Crystal, Space group, Case, Method, Remark, Result
In3SiO6, R-3, -, isotropic Eliashberg theory in PBEsol, -, superconducting T_c within the isotropic approximation to Eliashberg theory 2.8 K
YTi2O5, Pmn21, -, Boltzmann equation in the hybrid HSE06, -, "fractional contribution of the wave-like channel to κ_ph at T = 300 K (BTE, HSE06 force constants) 7.85 %; mode-averaged phonon linewidth normalized by frequency at 300 K with the HSE06 hybrid functional 2.0 %"
Sc3PtZn2, P-3m1, -, "the Boltzmann equation for a metal (r²SCAN, scaled by Ziman's formula, with PBEsol's spin-orbit correction)", -, phonon contribution to the electrical resistivity at 77 K (Ziman formula) 9.99 μΩ cm
trigonal lead manganese oxide (PbMn2O6), "P-31m, trigonal", -, r²SCAN+U, -, degree of cancellation of the positive thermal expansivity contribution by negative-γ phonon modes at T = 300 K (Hubbard-corrected r2SCAN) 1 %; r2SCAN+U full-QHA orientation-averaged linear expansion coefficient α_L(300 K) 6.3 ppm/K; thermoelastic relaxation strength at 300 K (r2SCAN+U) 6.39 parts per thousand
CaNb4O6, P4/mmm, -, r2SCAN meta-GGA, -, net spin moment 0.00 Bohr magnetons per atom
La3Sc2Ga3O12, Ia-3d, (110) surface, r2SCAN meta-GGA, perhaps lowered by a distortion, specific surface energy 2.06 J/m2
orthorhombic Al2GeSe, "Pna21, orthorhombic", -, r2SCAN meta-GGA, -, average volume per atom 23.7 A^3/atom
hexagonal HfBe2 intermetallic, "P6/mmm, hexagonal", -, r2SCAN meta-GGA, -, spectral bandwidth of optical hyperbolicity 0.00 eV; C* 19; CIELAB lightness 78.9; CIELAB a* 0.00; CIE b* 19; minimum plasma frequency over polarization directions 5.11 eV
orthorhombic RhPdSn intermetallic, "Pnma, orthorhombic", -, "r²SCAN, for the best-conducting or the mean polarisation", above a zero of ε1 at 3.34 eV that is too damped to count, lowest plasmon energy (best-conducting or mean polarization) 19.03 eV
monoclinic Li3Zn2SbO6, "C2/m, monoclinic", -, HSE06 hybrid DFT, -, enthalpy of formation -1.75 eV per atom
tetragonal K3Nb(O2)4, "I-42m, tetragonal", -, HSE06 hybrid DFT, -, calculated direct gap E_g^dir 4.77 eV
Ba2PbTeO6, C2/m, -, HSE06 hybrid DFT, -, ε_∞ 4.34; frequency of the lowest-lying optic mode at the zone centre 62 cm^-1; highest Γ-point phonon frequency including LO–TO splitting 689 cm^-1
monoclinic calcium iron nitride (Ca2Fe2N3), "C2/m, monoclinic", -, Boltzmann equation in r²SCAN, -, coherence fraction κ_C/(κ_P + κ_C) at 300 K from r2SCAN BTE calculations 3.36 %; mean relative spectral width of the phonon modes at 300 K from Boltzmann transport theory at the r²SCAN level 2.13 %
orthorhombic As2S5, "Fdd2, orthorhombic", -, HSE06 hybrid DFT, -, calculated direct gap E_g^dir 2.48 eV
L10 FePt, P4/mmm, (102) surface, r2SCAN meta-GGA, -, E_vac − E_F 4.22 eV
cubic Mn12Fe17 intermetallic, "I-43m, cubic", -, r2SCAN meta-GGA, -, average volume per atom 12.4 A^3/atom
cubic gadolinium scandium oxide (Gd3Sc5O12), "Ia-3d, cubic", -, r2SCAN meta-GGA, -, average volume per atom 13.3 A^3/atom
orthorhombic TaZnAl intermetallic, "Amm2, orthorhombic", (013) surface, r2SCAN meta-GGA, -, specific surface energy 2.17 J/m2
CdZn2Te3, Cc, -, r2SCAN meta-GGA, -, "aa component of the lattice thermal conductivity tensor at 300 K (BTE with r2SCAN force constants) 6.27 W/m-K; κ_L along b at 300 K (r2SCAN, phonon BTE) 5.60 W/m-K; phonon thermal conductivity along the c axis at 300 K from r2SCAN Boltzmann transport calculations 6.08 W/m-K; phonon mean free path at 50% cumulative lattice thermal conductivity at 300 K (BTE, r2SCAN) 173.3 nm; isotopically pure average lattice thermal conductivity at 300 K (r2SCAN, BTE) 6.11 W/m-K; relative weight of four-phonon processes in the scattering of heat-conducting phonons at 300 K (r2SCAN Boltzmann transport) 16.7 %"
orthorhombic Li2CoSiO4, "Pna21, orthorhombic", -, r²SCAN+U, -, net spin moment 0.00 Bohr magnetons per atom
orthorhombic perovskite CaHfO3, -, -, G0W0@r²SCAN, -, hole Fermi-surface complexity factor from one-shot GW 1.4; G0W0 hole effective mass along the lightest direction 0.78 m0; hole mass m_h at the G_0W_0 level (max. over directions) 3.73 m0; assured Fermi surface complexity factor for holes from G0W0 1.4; assured G0W0 hole DOS effective mass 1.87 m0
LiZn3Ga, P21/m, (10-3) surface, r2SCAN meta-GGA, perhaps lowered by a distortion, specific surface energy 0.73 J/m2
AgCu2TaSe4, P-42m, "temperature: 300, mass of: Ag, mass: 300.0", "Boltzmann equation in r²SCAN+rVV10, with Ag's mass set to 300", -, "directionally averaged κ_L at 300 K from the r2SCAN phonon BTE with one element's mass altered 2.57 W/m-K; maximum directional κ_L at 300 K from the r2SCAN phonon Boltzmann transport equation with one element's mass modified 2.69 W/m-K; r2SCAN BTE phonon thermal conductivity κ_ph in the direction of poorest heat conduction at 300 K, with one element assigned a different mass 2.34 W/m-K; ratio of maximum to minimum directional lattice thermal conductivity at 300 K from the Boltzmann transport equation with r2SCAN and an altered atomic mass for one element 1.15; direction-averaged κ_L at 300 K without isotope scattering (r2SCAN phonon BTE, modified atomic mass for one element) 2.59 W/m-K; mean relative phonon linewidth at 300 K (BTE, r2SCAN, one element's mass changed) 2.20 %"
InAsO3, R3m, -, r2SCAN meta-GGA, -, net spin moment 0.00 Bohr magnetons per atom